First-principles data

AlZn₂AuTe₄ (space group I4̄2m), on the lattice of AgZn2AlTe4 by HISS => minimum optical phonon frequency ω_min at the Γ point (imaginary modes negative) 40.16 cm⁻¹
In₇P₆Sb (space group R3m), +4.5% shear strain between [1-100] and [11-20] by r²SCAN (remark: without LO-TO splitting) => maximum zone-center phonon frequency (no LO-TO splitting) 330 cm⁻¹